α-cristobalite SiO2(101) with 4.9 single silanols per nm², reaction aniline → NHPh* + H* (by N-H scission, opening one of the surface's Si-O bonds), 1.63 nm² cell / r2SCAN+rVV10 / length of the new H-O bond in the product: 0.99 Å / length of the new N-Si bond in the product: 1.73 Å
a-TiO2 with an OH site density of 4.1 sites/nm², reaction Hacac → acac* + H* (by O-H scission; Hacac = acetylacetone (enol)), 1.46 nm² cell / r2SCAN+rVV10 (remark: one patch of a glass that a learned potential made) / length of the new H-O bond in the product: 1.01 Å / length of the new O-Ti bond in the product: 1.98 Å
amorphous WO3 surface bearing 4.1 OH groups per square nanometer, a model of the native oxide on W metal, reaction Ru(PhEt)(Et-chd) → C16H21Ru* + H* (by C-H scission; Ru(PhEt)(Et-chd) = (1-ethyl-1,4-cyclohexadiene)(ethylbenzene)ruthenium), 1.46 nm² cell / r2SCAN+rVV10 (remark: one patch of a glass that a learned potential made; the path runs on past a lower product) / length of the new H-O bond in the product: 1.00 Å / length of the new C-W bond in the product: 2.22 Å
a-HfO2 with an OH site density of 6.7 sites/nm², reaction O-H* + MoO2Br2 → O-MoOBr2(OH)*, 1.19 nm² cell / r2SCAN+rVV10 (remark: one patch of a glass that a learned potential made) / length of the new H-O bond in the product: 0.96 Å / length of the new Mo-O bond in the product: 1.81 Å
a-Si3N4 slab terminated by NH2 (4.3 nm⁻²) and NH (4.3 nm⁻²), reaction N-H* + benzaldehyde → N-(benzaldehyde·H)*, 1.16 nm² cell / r2SCAN+rVV10 (remark: its edge-sharing tetrahedra may be unusually reactive; one patch of a glass that a learned potential made; the slab has a lower form) / length of the new H-O bond in the product: 0.98 Å / length of the new C-N bond in the product: 1.46 Å